Q: What does r²SCAN give for BaRuI6 (P-1, triclinic)?
A: The ΔEf is -0.82 eV atom⁻¹.

Q: What does r²SCAN give for ZrTiVMn3 (P-3m1, trigonal)?
A: The ΔEf is -0.15 eV atom⁻¹.

Q: What does r2SCAN+rVV10 give for CuPtS2 (P-3m1, trigonal) (NSP calculation)?
A: The ΔEf is -0.10 eV atom⁻¹.

Task: estimate the r²SCAN result for Li3FeN2 (I-42d, tetragonal).
Answer: ΔEf -0.54 eV atom⁻¹

Task: estimate the r²SCAN result for ScGaO2 (P-3).
Answer: ΔEf -2.73 eV atom⁻¹

Q: What does r²SCAN give for Mg3NbO5 (P1) (no spin)?
A: The ΔEf is -2.89 eV atom⁻¹.

Q: What does r2SCANh give for cubic pyrochlore AgSbO3?
A: The ΔEf is -1.16 eV atom⁻¹.

Q: What does r²SCAN give for Co8NiPd (P4/m, tetragonal)?
A: The ΔEf is 0.04 eV atom⁻¹.

Task: estimate the r2SCAN+rVV10 result for TiTe5 (Cmcm, orthorhombic) (NSP calculation).
Answer: ΔEf -0.41 eV atom⁻¹

Q: What does r²SCAN give for Cs5KAsI3 (P21/m, monoclinic)?
A: The ΔEf is -1.18 eV atom⁻¹.

Q: What does r²SCAN give for TiV2Al (F-43m, cubic)?
A: The ΔEf is -0.25 eV atom⁻¹.

Task: estimate the r2SCAN+rVV10 result for TiO(CO3) (P212121).
Answer: ΔEf -2.35 eV atom⁻¹